Within HSE06 ΔSCF on r2SCAN+rVV10 geometries, a surface Hf atom (bonded to 5 F and O, and to N of the adsorbate; 0.1 Å below the adsorbate-free surface's top heavy atom) beside intact adsorbed SiMe3(NMe2) on fluorinated m-HfO2(-111) at a coverage of 18.3 F atoms nm⁻² (adsorbate coverage of 0.76 per nm²) (remark: its lab check passed, but had no case like this; the surface is metastable, as it has a lower form; a bond of the surface opens; less sure for a transition metal in a compound) is found to have a ΔBE(Hf 4f7/2) vs. the substrate peak of 1.20 eV.

A Hf atom (in C3H9HfO3; bonded to 3 O, and to 3 O of the surface) of reacted Hf(OMe)4 (split into C3H9HfO3 (on O and Si) and CH3O (on Si)) on dehydrated a-SiO2 surface carrying free OH groups (1.4 per nm²) alongside strained, exposed Si atoms (adsorbate coverage of 0.69 per nm²) was studied in r2SCAN ΔSCF on r2SCAN+rVV10 geometries (remark: not checked against measurements; one small patch, and a learned potential made the glass; the surface is metastable, as it has a lower form; other products may be lower; less sure for a transition metal in a compound), where its core-level Hf 4f7/2 binding-energy shift (relative to Hf bonded to 4 O in gaseous Hf(OMe)4) equals 0.29 eV, its initial-state part of the Hf 4f7/2 shift (relative to Hf bonded to 4 O in gaseous Hf(OMe)4) equals 1.02 eV and its final-state (screening) part of the Hf 4f7/2 shift (relative to Hf bonded to 4 O in gaseous Hf(OMe)4) equals -0.73 eV.

A Hf atom (in HfI3; bonded to 3 I, and to 3 O of the surface) of the adsorbed product of the step O-H* + HfI4 → O-HfI3* + HI on hydroxylated α-Al2O3(0001) termination with 15.3 μ-OH/nm² (adsorbate coverage of 0.73 per nm²) was studied in PBEsol ΔSCF on r2SCAN+rVV10 geometries (remark: not checked against measurements; the product may have lower forms; less sure for a transition metal in a compound), where its Hf 4f7/2 XPS peak shift in binding energy, referenced to Hf with 4 bonded I neighbours in HfI4 vapour equals -2.48 eV.

A Hf atom (in HfI3; bonded to 3 I, and to 3 N of the surface) of reacted HfI4 (split into HfI3 (on N) and I (on Si)) on a-Si3N4 with 4.3 NH2 sites and 4.3 NH sites per nm² of surface (adsorbate coverage of 0.86 per nm²) was studied in PBEsol ΔSCF on r2SCAN+rVV10 geometries (remark: not checked against measurements; one small patch, and a learned potential made the glass; the surface is metastable, as it has a lower form; other products may be lower; less sure for a transition metal in a compound), where its Hf 4f7/2 XPS peak shift in binding energy, referenced to Hf with 4 bonded I neighbours in HfI4 vapour equals -3.00 eV.

A Hf atom (in Cl3Hf; bonded to 3 Cl, and to 4 W of the surface) of the adsorbed product of the step HfCl4 → HfCl3* + Cl* on clean (110) surface of tungsten (adsorbate coverage of 0.88 per nm²) was studied in r2SCAN ΔSCF on r2SCAN+rVV10 geometries (remark: not checked against measurements; the product may have lower forms; less sure for a transition metal in a compound), where its Hf 4f7/2 CLS relative to Hf coordinated to 4 Cl in an isolated HfCl4 molecule, with the pre-adsorption surface work function added equals -3.97 eV, its initial-state (IS) shift of the Hf 4f7/2 core-electron binding energy from that of Hf attached to 4 Cl in gaseous HfCl4, corrected by adding the adsorbate-free surface's work function equals -0.85 eV and its core-hole screening part of ΔE_B(Hf 4f7/2) relative to Hf coordinated by 4 Cl in HfCl4(g), with the adsorbate-free work function Φ added equals -3.12 eV.

Within r2SCAN ΔSCF on r2SCAN+rVV10 geometries, a Hf atom (bonded to 4 Cl, and to F of the surface) of intact adsorbed HfCl4 on (2×1)-reconstructed Si(100) surface with each dimer atom capped by one F (adsorbate coverage of 0.85 per nm²) (remark: not checked against measurements; at best metastable, as a reacted form is lower; less sure, as electrons probably drifted into a level that the hole pulls down; less sure for a transition metal in a compound) is found to have a Hf 4f7/2 XPS peak shift in binding energy, referenced to Hf with 4 bonded Cl neighbours in HfCl4 vapour of -0.92 eV and a screening contribution to the Hf 4f7/2 binding energy shift with respect to Hf bound to 4 Cl atoms in gaseous HfCl4 of -1.32 eV.

Within r2SCAN ΔSCF on r2SCAN+rVV10 geometries, a Hf atom (bonded to 4 Cl, and to 3 O of the surface) of intact adsorbed HfCl4 on AlN(0001) with its top Al layer fully capped by OH and H2O in a 3:1 ratio (adsorbate coverage of 1.00 per nm²) (remark: not checked against measurements; the slab has an unscreened polarization field; the surface is metastable, as it has a lower form; at best metastable, as a reacted form is lower; a bond of the surface opens; less sure for a transition metal in a compound) is found to have a Hf 4f7/2 XPS peak shift in binding energy, referenced to Hf with 4 bonded Cl neighbours in HfCl4 vapour of -2.39 eV, a Hf 4f7/2 XPS shift due to initial-state effects, relative to Hf with 4 bonded Cl neighbors in HfCl4 vapor of -1.27 eV and a screening contribution to the Hf 4f7/2 binding energy shift with respect to Hf bound to 4 Cl atoms in gaseous HfCl4 of -1.12 eV.

A Hf atom (in Cl3Hf; bonded to 3 Cl, and to N of the surface) of the adsorbed product of the step HfCl4 → HfCl3* + Cl* on bare TiN(100) (coverage 0.86 per nm²) was studied in r2SCAN ΔSCF on r2SCAN+rVV10 geometries (remark: not checked against measurements; the program warned about the relaxation's electronic state; the product may have lower forms; less sure for a transition metal in a compound), where its Hf 4f7/2 CLS relative to Hf coordinated to 4 Cl in an isolated HfCl4 molecule, with the pre-adsorption surface work function added equals -5.63 eV, its initial-state (IS) shift of the Hf 4f7/2 core-electron binding energy from that of Hf attached to 4 Cl in gaseous HfCl4, corrected by adding the adsorbate-free surface's work function equals -2.18 eV and its core-hole screening part of ΔE_B(Hf 4f7/2) relative to Hf coordinated by 4 Cl in HfCl4(g), with the adsorbate-free work function Φ added equals -3.45 eV.

A Hf atom (in C6H18HfN3; bonded to 3 N, and to 3 Rh of the surface) of the adsorbed product of the step Hf(NMe2)4 → Hf(NMe2)3* + NMe2* on clean (111) surface of rhodium (adsorbate coverage of 1.01 per nm²) was studied in RPBE ΔSCF on r2SCAN+rVV10 geometries (remark: not checked against measurements; the product may have lower forms; less sure for a transition metal in a compound), where its core-level Hf 4f7/2 binding-energy shift (relative to Hf bonded to 4 N in gaseous Hf(NMe2)4, after adding the adsorbate-free surface's work function) equals -0.16 eV.

Within PBEsol ΔSCF on r2SCAN+rVV10 geometries, a Hf atom (bonded to 4 N, and to 3 Co of the surface) of intact adsorbed Hf(NMe2)4 on CoSi2(111) (bare, Si-Co-Si termination) (adsorbate coverage of 0.91 per nm²) (remark: not checked against measurements; less sure for a transition metal in a compound) is found to have a core-level Hf 4f7/2 binding-energy shift (relative to Hf bonded to 4 N in gaseous Hf(NMe2)4, after adding the adsorbate-free surface's work function) of 0.87 eV.